Simulation summary

Crystal	Space group	System	Functional	Result	lab value
CuMgCrTe3	P63mc	-	r²SCAN+rVV10	density 5.44 g/cc; signed distance to the hull of all other phases (positive above) 149 meV per atom; cohesive energy 3.29 eV atom⁻¹; total density of states (TDOS) at E_F 0.22 per eV per atom	-
Ni3Pd2Cu	P4/mmm	double counting: fixed, bands: pbesol, kelvin: 600	PBEsol+DMFT at 600 K with a fixed double counting, paramagnetic	DMFT bandgap E_g in the PM phase 0.0 eV; m*/m_DFT from DMFT 2.16; DMFT Sommerfeld coefficient per mole of formula units 87.7 mJ/(mol K²); max. long-lived local moment m_z (DMFT, PM phase) 0.42 μB; largest DMFT instantaneous on-site magnetic moment (z component) 1.06 μB	-
NaAgSiF6	Pna21	-	r2SCAN	volume per atom 13 A^3/atom	-
BaY2Mg2C3	P21/m	-	r2SCAN	heat of formation -0.3 eV atom⁻¹	-
Co3Cu5	R-3m	-	r2SCAN	heat of formation 0.0 eV atom⁻¹	-
AlPO4	Cmmm	-	r2SCAN	bulk elastic modulus 266 GPa	AlPO4 (berlinite, P3121): bulk modulus = 36 GPa (single crystal, isothermal, K' assumed 4, diamond anvil cell XRD)
GeC	C2/m	-	r²SCAN+rVV10	density 4.37 g/cc; signed distance to the hull of all other phases (positive above) 78 meV per atom; cohesive energy 5.81 eV atom⁻¹; total density of states (TDOS) at E_F 0.06 per eV per atom	-
Cu2Mo3TeS4	P6/mmm	-	r2SCAN	volume per atom 24 A^3/atom	-
PrScCdH7	C2/m	no spin	r²SCAN+rVV10	volume per atom 10 A^3/atom	-
La2Pd2S5	P21/m	-	r²SCAN+rVV10	heat of formation -1.5 eV atom⁻¹	-
Mn2Cu3Ga	R-3m	(01-12) surface	r2SCAN	γ_surf 1.9 J m⁻²	-
Ba3YWAs5	P-1	-	r2SCAN	heat of formation -1.1 eV atom⁻¹	-